Computed values

1. Ta2PdS6 (C2/m): rev-vdW-DF2 density of states within about 0.2 eV of the Fermi level 0.132 states/eV per atom